Calculated properties

| crystal | space group | system | functional | result |
|---|---|---|---|---|
| cubic PtSbTe | P213 | - | optB86b-vdW | D_calc 10.24 g/cm^3; formation energy ΔEcp relative to the most competing phases 33 meV/atom; density of states at the Fermi level 0.46 per eV per atom |
| triclinic Bi4Ta2O11 | P-1 | - | r2SCANh | magnetization M 0.0 Bohr magnetons per atom |
| Ge2As2Se5 | P-3m1 | - | an optimally tuned hybrid with spin-orbit coupling | calculated electronic band gap 0.6 eV |
| triclinic Na2HfSi2O7 | P-1 | - | r2SCAN | lattice thermal conductivity along the most conductive direction at 300 K (BTE, r2SCAN) 2.26 W/(m·K) |
| LaCuGaGe | Cmcm | - | r2SCAN | formation energy per atom -0.7 eV per atom |
| hexagonal CaAl12O19 | P63/mmc | (10-10) slab | r2SCAN+rVV10 | surface energy per unit area 2.3 J/m² |
| hexagonal Tl3AsO4 | P63 | - | r2SCAN | volume per atom 22 A^3/atom |
| Y3Ag4Ge4 | Immm | - | r2SCAN+rVV10 | K0 99 GPa |
| tetragonal Ga2GeTe | I-42d | - | Meep, on r2SCAN with the gap of HSE06 | flat-lens zone efficiency at λ = 365 nm 11.3 % |
| tetragonal Hf2Ni | I4/mcm | (111) slab, no spin | r2SCAN | surface energy per unit area 2.1 J/m² |
| trigonal Ca9Sn3O2 | P-3m1 | - | perturbation theory (r2SCAN) | optical dielectric constant (AMSET input) 16.3 |
| Na3TeF | Pm-3m | - | r2SCAN+rVV10 for the defects, against the other code's G0W0 band edges | p-type pinning energy E_pin(p) − E_VBM(G₀W₀) 0.65 eV; E_CBM(G0W0) − EF at the n-type doping limit 0.43 eV |